Q: What does r²SCAN+rVV10 give for the reaction O-ZnMe* + H2O → O-Zn(OH)* + CH4 (co-reactant's ligand exchange; following O-H* + ZnMe2 → O-ZnMe* + CH4; the grafted Zn is bonded to two O of the surface) on amorphous InGaZnO4 with 6.9 OH per nm² (1.16 nm² cell) (remark: one patch of a glass that a learned potential made)?
A: The Zn–O interatomic distance for the new bond in the product structure is 1.88 Å.